{"compound": "Nb5Te4", "space_group": "I4/m", "system": "-1% biaxial strain in the (001) plane", "method": "SOGGA11", "near-Fermi-level density of states (DOS, window half-width ≈ 0.2 eV) [states/eV per atom]": 0.649}
{"compound": "TiRuAl5", "space_group": "P4/mmm", "system": "biaxial ε_∥ = -1%, (001) plane", "method": "LAK", "near-Fermi-level density of states (DOS, window half-width ≈ 0.2 eV) [states/eV per atom]": 0.356}
{"compound": "Y2Ag5Si2", "space_group": "P4/mmm", "method": "vdW-DF-cx", "near-Fermi-level density of states (DOS, window half-width ≈ 0.2 eV) [states/eV per atom]": 0.509}
{"compound": "TiNi3", "space_group": "P63/mmc", "method": "PBEsol", "near-Fermi-level density of states (DOS, window half-width ≈ 0.2 eV) [states/eV per atom]": 0.323}
{"compound": "Ta2Nb7", "space_group": "C2/m", "system": "pressurized to 4 GPa", "method": "HSE06", "near-Fermi-level density of states (DOS, window half-width ≈ 0.2 eV) [states/eV per atom]": 1.105}
{"compound": "Mg4IrPtAl2", "space_group": "P-6m2", "system": "pressurized to 4 GPa", "method": "WC", "near-Fermi-level density of states (DOS, window half-width ≈ 0.2 eV) [states/eV per atom]": 0.444}
{"compound": "CoNi3Mn2", "space_group": "P3m1", "method": "N12", "near-Fermi-level density of states (DOS, window half-width ≈ 0.2 eV) [states/eV per atom]": 1.327, "spin polarization near E_F [%]": -36.08, "largest single-site spin moment (m_max) [μB]": 1.569}
{"compound": "Pd2AgSn", "space_group": "P4/mmm", "system": "at the lattice parameters of Pd2CuSn", "method": "TM", "near-Fermi-level density of states (DOS, window half-width ≈ 0.2 eV) [states/eV per atom]": 0.405, "mean Fermi speed [10⁵ m/s]": 6.740}